First-principles data

P at the Σ3 (112)[1-10] symmetric tilt grain boundary in fcc Rh (substituting for Rh 1.4 Å from the boundary plane, one solute atom per 0.71 nm²) was studied in r2SCAN (remark: this method missed its lab check), where its solute segregation energy, referenced to a substitutional site in bulk Rh (negative values favour segregation) equals -0.75 eV.